DFT results

beta-lithium aluminide (space group Fd-3m, #227) | PET-MAD-S 1.6 (machine-learned potential) | volume per atom: 16 Å3/atom
SrCaAl2O6 (space group P4/mmm, #123) | DFT (PBE) | volume per atom: 11 Å3/atom
Ni2RhAl3 (space group P4/mmm), on the lattice of Ir2RhAl3 | DFT (PBE) | calculated E_gap: 0.0 eV
Mg14GaSb (space group P-6m2, #187) | DFT (PBE) | volume per atom: 22 Å3/atom
Cu2SiP2 (space group Pmmm, #47), 10 GPa | DFT (r2SCAN) | lattice parameter along the a axis: 3.132 Å | unit cell dimension b: 3.716 Å | lattice parameter c: 5.976 Å | D_calc: 5.184 g/cm³ | mean nearest-neighbour distance: 2.291 Å | minimum distance from Cu to its nearest neighbors: 2.221 Å
Rb2KAsF6 (space group Fm-3m, #225) | HSEsol | calculated minimum direct band gap: 5.870 eV
WPtSe4 (space group P2/m, #10), 1.5 GPa | rVV10 | density of states N(E) averaged over approximately EF ± 0.2 eV: 0.556 states/eV per atom
Hf3Si3N8 (space group P-6, #174) | PBE0 | calculated minimum direct band gap: 4.180 eV